Calculated properties

At the DFT-PBEsol level, AuIn3 (space group C2/m) (-2.25% biaxial strain in the (001) plane) shows a first-shell In bond distance (max.) of 3.495 Å and an out-of-plane strain normal to (001) of 2.258 %. At the DFT-PBEsol level, ordered In0.75Al0.25P0.75As0.25 (space group No. 39) (under uniaxial strain of -1% in the [010] direction) shows a first-shell In bond distance (max.) of 2.620 Å and an average transverse strain of 0.278 %. According to PBE+D3(BJ), GaIn2Se3 (space group No. 12) (biaxially strained by -1.5% in the (001) plane) has a first-shell In bond distance (max.) of 2.731 Å and an out-of-plane strain normal to (001) of 3.348 %. According to DFT-PBE, Al5In (space group No. 10) (under uniaxial strain of -1.2% in the [001] direction) has a first-shell In bond distance (max.) of 3.041 Å and an average transverse strain of 0.227 %. At the rev-vdW-DF2 level, AgInO (space group No. 28) (under uniaxial strain of +0.8% in the [010] direction) shows a first-shell In bond distance (max.) of 2.173 Å and an average transverse strain of -0.366 %. At the DFT-PBEsol level, AlGaInP3 (space group No. 8) (under uniaxial strain of -0.5% in the [010] direction) shows a first-shell In bond distance (max.) of 2.544 Å and an average transverse strain of 0.128 %. According to DFT-PBE, In2CuAg5 (space group No. 25) (under uniaxial strain of +3% in the [010] direction) has a first-shell In bond distance (max.) of 3.041 Å and an average transverse strain of -1.212 %. At the DFT-PBE level, ordered In0.5Al0.5As0.875Sb0.125 (space group No. 6) (biaxially strained by -1% in the (001) plane) shows a first-shell In bond distance (max.) of 2.805 Å and an out-of-plane strain normal to (001) of 0.989 %. At the DFT-PBEsol level, InScLa2O6 (space group No. 14) (biaxially strained by +1.2% in the (001) plane) shows a first-shell In bond distance (max.) of 2.201 Å and an out-of-plane strain normal to (001) of -1.121 %. At the DFT-PBE level, Sr2Cu3InO7 (space group Pmmm) (-1% uniaxial strain along [001]) shows a first-shell In bond distance (max.) of 2.363 Å and an average transverse strain of 0.217 %. According to DFT-PBE, AlGaInAs3 (space group No. 44) (under uniaxial strain of -1.5% in the [010] direction) has a first-shell In bond distance (max.) of 2.641 Å and an average transverse strain of 0.372 %. According to DFT-PBEsol, PbIn2HgMg2 (space group No. 6) (biaxially strained by -3% in the (010) plane) has a first-shell In bond distance (max.) of 3.581 Å and an out-of-plane strain normal to (010) of 3.934 %. At the DFT-PBE level, ordered In0.6Al0.4As0.4Sb0.6 (space group No. 44) (under uniaxial strain of -1% in the [001] direction) shows a first-shell In bond distance (max.) of 2.829 Å and an average transverse strain of 0.332 %. According to r2SCAN+D3(BJ), yellow InI3 (biaxially strained by -3% in the (001) plane) has a first-shell In bond distance (max.) of 2.858 Å and an out-of-plane strain normal to (001) of 3.026 %. According to DFT (r2SCAN), ordered In0.5Ga0.5Te0.5Se0.5 (space group No. 46) has a first-shell In bond distance (max.) of 3.599 Å. According to DFT-PBE, Sn5In (space group No. 22) (biaxially strained by +1% in the (001) plane) has a first-shell In bond distance (max.) of 3.260 Å and an out-of-plane strain normal to (001) of -0.830 %. At the DFT-PBEsol level, ordered LaAl1.5In0.5 (space group No. 25) (biaxially strained by -2% in the (001) plane) shows a first-shell In bond distance (max.) of 2.799 Å and an out-of-plane strain normal to (001) of 1.163 %. According to DFT (r2SCAN), RuPtInSb (space group Cm) (+1.2% biaxial strain in the (001) plane) has a first-shell In bond distance (max.) of 2.786 Å and an out-of-plane strain normal to (001) of -0.861 %. According to DFT-PBE, Rh2O3(II)-type In2O3 (biaxially strained by -1% in the (100) plane) has a first-shell In bond distance (max.) of 2.356 Å and an out-of-plane strain normal to (100) of 1.112 %. According to DFT (r2SCAN), In4BP5 (space group Cm) (+1% biaxial strain in the (001) plane) has a first-shell In bond distance (max.) of 2.600 Å and an out-of-plane strain normal to (001) of -0.760 %. At the DFT-PBEsol level, In5AgTe8 (space group No. 5) (under 1 GPa) shows a first-shell In bond distance (max.) of 2.859 Å and a ΔV/V of -3.317 %. At the DFT (r2SCAN) level, In3AlSb2As2 (space group C2) (+0.8% biaxial strain in the (100) plane) shows a first-shell In bond distance (max.) of 2.839 Å and an out-of-plane strain normal to (100) of -0.849 %. At the DFT-PBEsol level, Au3InSb (space group P2/m) (-1.5% uniaxial strain along [001]) shows a first-shell In bond distance (max.) of 3.497 Å and an average transverse strain of 0.595 %. At the DFT-PBEsol level, GaIn4ScN6 (space group No. 12) (biaxially strained by -0.8% in the (001) plane) shows a first-shell In bond distance (max.) of 2.350 Å and an out-of-plane strain normal to (001) of 0.793 %.